Crystal	Symmetry	Case	Method	Remark	Mean electron mass [electron masses]
Y2Si2O7	Fd-3m	+1% uniaxial strain along [110], other dimensions held	SCAN	doubtful	1.34
Sr2NaKCl6	R3, No. 146	-1.6% biaxial strain parallel to (10-10)	DFT-LDA	-	0.41